Simulation summary

At the DFT-r2SCAN level, PbMgCd2Zn2Se6 in Cm shows a mean atomic volume of 26.8 Å³ per atom. At the WC level, Ca5Mg in P4/mmm shows a DOS within ~0.2 eV of E$_{F}$ of 1.211 states/eV per atom. According to DFT-PBEsol, Sn$_{2}$Ge$_{3}$S$_{2}$Te$_{3}$ in Cm (+1% uniaxial strain along [100]) has a mean atomic volume of 25.4 Å³ per atom. At the DFT-r2SCAN level, AlGaIn2N4 in Pc shows a ΔH$_{f}$ of -0.61 eV per atom. According to DFT-PBEsol, Be$_{5}$Hf in P6/mmm (remark: without LO-TO splitting) has a highest optical phonon frequency at Γ of 724 cm⁻¹. According to DFT-PBEsol, BaAuAl$_{2}$Ge in I4mm has an electron-phonon resistivity at 300 K of 26.1 uOhm cm. At the MACE-MPA-0 (machine-learned potential) level, Ge$_{5}$C$_{3}$ in R3m (remark: without LO-TO splitting) shows a highest optical phonon frequency at Γ of 588 cm⁻¹. According to r2SCAN+D3(BJ), AcHgO6I in P312 (-3% biaxial strain in the (0001) plane) (remark: without LO-TO splitting) has a highest optical phonon frequency at Γ of 731 cm⁻¹. According to PET-OMAD-S (machine-learned potential), AgZnAlS$_{3}$ in Cm has a frequency of the lowest Γ-point optical mode (negative values denote imaginary frequencies) of 50.88 cm⁻¹. At the DFT-r2SCAN level, In$_{3}$Ga$_{3}$P$_{5}$Bi in Cm shows a mean bond length at the Ga site for 4-fold coordination of 2.472 Å. At the DFT (LDA) level, Cd2Mg2S3Se in Amm2 shows a hole effective mass (harmonic mean over directions) of 0.397 mₑ. According to PET-MAD-S 1.6 (machine-learned potential), L12 TiRh$_{3}$ (-1.5% uniaxial strain along [111]) has a frequency of the lowest Γ-point optical mode (negative values denote imaginary frequencies) of 167.9 cm⁻¹. At the r2SCAN+D3(BJ) level, LiBa$_{2}$AgP$_{2}$ in P-6m2 shows a calculated E$_{g}$^dir of 0.994 eV. At the HSE06+D3(BJ) level, LuSbI6 in C2 (+2% biaxial strain in the (001) plane) shows a calculated E$_{g}$^dir of 3.114 eV, a strain energy E$_{s}$ of 3.486 meV atom⁻¹ and a mean in-plane normal stress in the tension-positive convention of 0.686 GPa. According to vdW-DF-C09, LaAu4 in I4/mmm has a DOS within ~0.4 eV of E$_{F}$ of 0.350 states/eV per atom. At the HSEsol level, ScInW$_{2}$N$_{6}$ in Pm (-3% biaxial strain in the (100) plane, other dimensions held) shows a frequency of the lowest Γ-point optical mode (negative values denote imaginary frequencies) of 53.90 cm⁻¹.